Calculated properties

- substitutionally Mo-doped MgZnO<sub>2</sub> (Pmc21, 12.5% of Zn sites, 2.6×10²¹ cm⁻³), ordered alloy, periodic array of neutral dopants, at the undoped r2SCAN lattice, site symmetry m: r²SCAN (remark: not checked against measurements; the host is distorted throughout the cell; another form is close in energy, and other methods may prefer it) average Mo nearest-neighbor distance 2.021 angstrom, smallest interatomic separation between Mo and its nearest neighbors (NN) 1.896 angstrom, maximum nearest-neighbour distance of Mo 2.197 angstrom, off-site displacement of the molybdenum atom 0.31 angstrom, magnetic moment per dopant atom 2 μB, mean bond distance between the atom to be replaced and its first neighbours in the perfect host crystal 1.982 angstrom